PBEsol on HSE06 geometries gives N substituting for O next to Mg substituting for Hf (N_O–Mg_Hf) in polar orthorhombic HfO2 (space group Pca2_1) (charge +2, spin 1/2, on the O site with 3 Hf at a mean 2.10 Å, about C1 symmetry, nucleus: Hf with 6 O at 2.05 to 2.22 Å and 1 N at 2.31 Å, 2.31 Å from the atom with the most spin) (remark: the electron may be partly the host's own) a Voronoi atomic spin population ρ of 0.011 electrons.